{"formula": "CaCoPtSi2", "sg": "I-4m2", "xc": "HSE06", "remark": "doubtful", "bulk modulus [GPa]": 105}
{"formula": "Mg2SnSiN4", "sg": "I-4", "xc": "MACE-MPA-0+D3(BJ) (machine-learned potential)", "bulk modulus [GPa]": 147}
{"formula": "Ti2NbMo3", "sg": "R-3m", "xc": "PET-MAD-S 1.6 (machine-learned potential)", "bulk modulus [GPa]": 181}
{"formula": "LiSnCl3", "sg": "Pm", "xc": "SevenNet-l3i5 (machine-learned potential)", "bulk modulus [GPa]": 8}
{"formula": "UFe5Si3", "sg": "P4/mmm", "xc": "PET-OMat-S (machine-learned potential)", "bulk modulus [GPa]": 181}
{"formula": "Y2Ag2Al3", "sg": "C2/m", "xc": "PET-OMat-S (machine-learned potential)", "bulk modulus [GPa]": 77}
{"formula": "Re3MoO12", "sg": "Pmmm", "xc": "MACE-MPA-0 (machine-learned potential)", "bulk modulus [GPa]": 206}
{"formula": "Co2AgCu3", "sg": "P4/mmm", "xc": "PET-OMat-S (machine-learned potential)", "remark": "doubtful: the cell is unstable against strain in DFT", "bulk modulus [GPa]": 144}
{"formula": "Na2MgH4", "sg": "I4/mmm", "xc": "PET-OMat-S (machine-learned potential)", "bulk modulus [GPa]": 31}
{"formula": "In7Te", "sg": "Fm-3m", "xc": "MACE-MPA-0 (machine-learned potential)", "bulk modulus [GPa]": 28}
{"formula": "RuSn2", "sg": "Fm-3m", "xc": "PBEsol", "bulk modulus [GPa]": 118}
{"formula": "Zn2Cd3Se3Te2", "sg": "R3m", "xc": "SevenNet-0 (machine-learned potential)", "bulk modulus [GPa]": 42}
{"formula": "Ti2W2CoAl7", "sg": "Imm2", "xc": "EAM (force field)", "bulk modulus [GPa]": 104}
{"formula": "Cd4SSe2Te", "sg": "P2/m", "xc": "PET-OMAD-S (machine-learned potential)", "bulk modulus [GPa]": 62}
{"formula": "Cs2KVBr6", "sg": "Fm-3m", "xc": "MACE-MPA-0 (machine-learned potential)", "bulk modulus [GPa]": 13}
{"formula": "Au3Ge", "sg": "Imm2", "xc": "PBEsol", "bulk modulus [GPa]": 113}
{"formula": "W3FeCo4", "sg": "I4/mmm", "xc": "MACE-MPA-0 (machine-learned potential)", "bulk modulus [GPa]": 241}
{"formula": "Li2InBS4", "sg": "Ama2", "xc": "PET-MAD-S 1.6 (machine-learned potential)", "bulk modulus [GPa]": 48}
{"formula": "SrGd2NiO5", "sg": "Immm", "xc": "PET-OMat-S (machine-learned potential)", "bulk modulus [GPa]": 125}
{"formula": "IrAl5", "sg": "P4/mmm", "xc": "PBEsol", "bulk modulus [GPa]": 112}
{"formula": "NbVS2Se2", "sg": "P-3m1", "xc": "r²SCAN+rVV10", "bulk modulus [GPa]": 42}
{"formula": "Ba2CoAl", "sg": "R3m", "xc": "r2SCAN", "bulk modulus [GPa]": 16}
{"formula": "NaIn3As2S2", "sg": "P-4m2", "xc": "PET-MAD-S 1.6 (machine-learned potential)", "bulk modulus [GPa]": 44}
{"formula": "LiVOsSn", "sg": "F-43m", "xc": "optB88-vdW", "bulk modulus [GPa]": 162}
{"formula": "MoFeIr2", "sg": "Pmmm", "case": "at the lattice parameters of CrFeIr2", "xc": "r2SCAN", "bulk modulus [GPa]": 351}
{"formula": "Ir3Pd5", "sg": "P4/mmm", "xc": "SevenNet-l3i5 (machine-learned potential)", "bulk modulus [GPa]": 219}
{"formula": "Mo3Co3Ni2", "sg": "Pmm2", "xc": "r2SCAN", "remark": "doubtful", "bulk modulus [GPa]": 233}
{"formula": "Ag3TeO3F3", "sg": "R3", "xc": "PBEsol", "bulk modulus [GPa]": 48}
{"formula": "LiPtPd2", "sg": "P4/mmm", "case": "at the lattice parameters of MgPtPd2", "xc": "HSE06", "bulk modulus [GPa]": 100}
{"formula": "Au2CdSiSeTe3", "sg": "P1", "xc": "PET-MAD-S 1.6 (machine-learned potential)", "bulk modulus [GPa]": 18}
{"formula": "Sc2YS", "sg": "R-3m", "xc": "HSE06", "bulk modulus [GPa]": 63}
{"formula": "V6NiP", "sg": "P3", "xc": "PBEsol", "bulk modulus [GPa]": 220}